alpha-quartz SiO₂ (P3₂21), Si-site Cr, charge -1, spin 3/2, about C2 symmetry, nucleus: O with 2 Si at 1.61 to 1.63 Å, 4.4 Å from the atom with the most spin, mean of 2 alike
functional: r2SCAN on HSE06 geometries
remark: in a test radical the isotropic part was over 25% off the all-electron value
¹⁷O isotropic hyperfine coupling constant: -0.81 MHz
¹⁷O anisotropic hfi parameter (A∥ − a)/2: -0.23 MHz

baddeleyite-type HfO₂, Hf-site Co, charge -2, spin 3/2, about C1 symmetry, nucleus: O with 3 Hf at 2.09 to 2.17 Å and 1 Co at 2.29 Å, 2.29 Å from the atom with the most spin
functional: hybrid DFT (HSE06)
¹⁷O isotropic hyperfine coupling constant: -8.92 MHz
¹⁷O anisotropic hfi parameter (A∥ − a)/2: -1.82 MHz
¹⁷O nuclear quadrupole coupling e²Qq/h: -0.77 MHz
asymmetry parameter of the electric-field-gradient (EFG) tensor: 0.59
net spin within the atom's Voronoi cell: 0.022 electrons
s-orbital spin population in the atom's PAW sphere: 0.003 electrons